DFT results

We ran vdW-DF2 on a scandium-on-zirconium substitution in Hf<sub>2</sub>ZrC<sub>3</sub> (space group No. 2) (site fraction 1/4) and found that its mean density of states in a window of roughly ±0.4 eV centred on E<sub>F</sub> is 0.185 states/eV per atom.